Computed values

Task: estimate the r2SCAN meta-GGA result for ScVRh₄Ga₂ (#123).
Answer: real part of the dielectric function at 633 nm 4.1 and ε_2 at 633 nm 22

Q: What does r2SCAN meta-GGA give for Ti5InBi2 (I4/mcm)?
A: The real part of the dielectric function at 633 nm is 2.1 and the ε_2 at 633 nm is 15.